* hexagonal Sc2SbTe in P63/mmc: r2SCAN resistivity at 300 K 34.1 μΩ cm
* Sr2MgPt2 in Immm: PBEsol resistivity at 300 K 11.8 μΩ cm
* cubic lanthanum magnesium nitride (La3MgN) in Pm-3m: r2SCAN resistivity at 300 K 43.8 μΩ cm
* cubic V7Pt intermetallic in Pm-3: r2SCAN resistivity at 300 K 56.9 μΩ cm
* Ac2Al2I in R-3m: r2SCAN resistivity at 300 K 28.7 μΩ cm
* Y2RhH2 in I4/mmm: PBEsol resistivity at 300 K 10.9 μΩ cm
* hexagonal strontium platinum antimonide (SrPtSb) in P-6m2: r2SCAN resistivity at 300 K 25.8 μΩ cm
* tetragonal ThSbAs in P4/nmm: r2SCAN resistivity at 300 K 16.2 μΩ cm
* tetragonal HfNbMo4 intermetallic in P4/mmm: PBEsol resistivity at 300 K 5.8 μΩ cm
* LiNi2Sn2 in P-6m2: r2SCAN resistivity at 300 K 9.3 μΩ cm
* tetragonal yttrium tin telluride (Y2SnTe) in P4/mmm: r2SCAN resistivity at 300 K 24.9 μΩ cm
* rhombohedral magnesium nickel silicide (Mg2Ni3Si) in R-3m: r2SCAN resistivity at 300 K 13.2 μΩ cm